First-principles data

Q: What does r2SCAN give for Cu1 O2 Ti4 [R3̄m]?
A: The elastic shear modulus is 92 GPa and the modulus of elasticity is 236 GPa.

Q: What does r2SCAN give for chromium sulfide bromide [F4̄3m]?
A: The elastic shear modulus is 22 GPa and the modulus of elasticity is 55 GPa.

Q: What does r2SCAN give for Ge1 Re2 V3 [P6₃/mmc]?
A: The elastic shear modulus is 119 GPa and the modulus of elasticity is 310 GPa.

Task: estimate the r²SCAN+rVV10 result for Ca3WO6 [R-3].
Answer: elastic shear modulus 52 GPa and modulus of elasticity 137 GPa

Q: What does r2SCAN give for Si1 Zr3 [P4₂/n]?
A: The elastic shear modulus is 59 GPa and the modulus of elasticity is 151 GPa.

Task: estimate the r²SCAN+rVV10 result for ordered Ga₀.₅Al₀.₅Sb [P4̄m2].
Answer: elastic shear modulus 33 GPa and modulus of elasticity 84 GPa

Task: estimate the r²SCAN+rVV10 result for calciotantite (CaTa₄O₁₁).
Answer: elastic shear modulus 63 GPa and modulus of elasticity 170 GPa

Task: estimate the PBEsol result for Y2Ni4AlSi3 [P-4m2].
Answer: elastic shear modulus 69 GPa and modulus of elasticity 178 GPa

Task: estimate the r2SCAN result for BaGd2O4 [Pnma].
Answer: elastic shear modulus 57 GPa and modulus of elasticity 148 GPa

Task: estimate the r2SCAN result for Ni1 O6 Sr2 Ta1 [I4/m].
Answer: elastic shear modulus 72 GPa and modulus of elasticity 190 GPa

Q: What does r2SCAN give for B2 Fe2 Tb1 [I4/mmm]?
A: The elastic shear modulus is 68 GPa and the modulus of elasticity is 175 GPa.

Task: estimate the r²SCAN+rVV10 result for Ba5 Zn6 [Cmmm].
Answer: elastic shear modulus 7 GPa and modulus of elasticity 18 GPa